- AlCo₂Si [Fm3̄m], (110)-plane biaxial strain: +1.6%, cell clamped out of plane: HSE06 density of states within about 0.2 eV of the Fermi level 0.205 states/eV per atom, spin polarisation near the Fermi level 19.49 %, largest spin moment on one atom 0.959 μB, energy relative to the unstrained cell 7.858 meV/atom, mean in-plane stress, positive in tension 6.949 GPa
- InTlCaBr₄ [Cm]: SevenNet-l3i5 (machine-learned potential) shear modulus (Hill average) 4.49 GPa, Young's modulus (Hill average) 11.45 GPa, highest zone-centre vibration of the computed cell 180.2 cm⁻¹, energy of mixing from CaTl2Br4 and CaIn2Br4 in the C2/m structure 2.726 meV/atom, Poisson's ratio (Hill average) 0.276, longitudinal speed of sound in a polycrystal 1.827 km/s
- ordered Ga₀.₅Al₀.₅As [Pmm2]: PBEsol transverse speed of sound in a polycrystal 3.029 km/s, elastic Debye temperature 353.3 K
- Zn₄MgTe₄Se [I4̄]: r2SCAN static dielectric constant 9.8